Simulation summary

According to PBEsol, monoclinic Mg5ZnO6 in C2/m has an E_form of -2.6 eV/atom.
At the PET-MAD-S 1.6 (machine-learned potential) level, alpha-AlF3 in R-3c shows an E_form of -3.9 eV/atom. As measured, it has a formation enthalpy of -1504.1 kJ/mol (hexagonal, 298 K).
At the LDA level, TaVN2 in Imm2 (remark: doubtful: it includes the strain energy of another functional's geometry) shows an E_form of -1.6 eV/atom.
At the LAK level, monoclinic ordered Mg0.25Zn0.75O in Cm (remark: doubtful: it includes the strain energy of another functional's geometry) shows an E_form of -2.1 eV/atom.
At the MACE-MPA-0+D3(BJ) (machine-learned potential) level, a two-dimensional structure of tetragonal LaOBiS2 (1-layer-thick film) shows an E_form of -1.9 eV/atom.
According to BLYP, wolframite-type InTaO4 (remark: doubtful: it includes the strain energy of another functional's geometry) has an E_form of -2.4 eV/atom.
At the optB88-vdW level, LaSi2NbO8 in I-4m2 (remark: doubtful: it includes the strain energy of another functional's geometry) shows an E_form of -3.0 eV/atom.
According to SevenNet-l3i5 (machine-learned potential), triclinic ordered Mg0.75Zn0.25Cl2 in P1 has an E_form of -1.7 eV/atom.